crystal, symmetry, case, method, shortest Ar-Ni distance [Å], shortest Ar-Si distance [Å], distance of Ar from the nearest ideal Ni site (a vacated one) [Å], length of Ar's hop [Å]
dinickel silicide, "Pnma, #62", "migration of the argon interstitial, at rest Ar takes a site of Si and pushes that atom out, at the highest saddle for diffusion along [010], Ar next to 5 Ni and 3 Si, host Ni displaced off the lattice sites", r2SCAN, 2.12, 2.53, 1.34, 1.85